DFT results

| Formula | Case | Method | Remark | Result |
|---|---|---|---|---|
| Co diffusion along the coincidence interface of Cu(111) with N-terminated WC-type TaN(0001) | matched at 4:3 surface cells, rotated by 30°, TaN strained by -0.6% and -0.6% | RPBE | the same calculation in r2SCAN missed its lab check; an idealized interface | energy of substitutional Co relative to the lowest-energy Co configuration there 0.00 eV; energy of substitutional Co paired with an Cu-site vacancy, relative to the lowest-energy Co state there 0.25 eV |
| Co diffusion in bulk hcp Ru | - | r2SCAN | this method missed its lab check | energy of substitutional Co relative to the lowest-energy Co configuration there 0.00 eV; energy of substitutional Co paired with an Ru-site vacancy, relative to the lowest-energy Co state there 2.76 eV |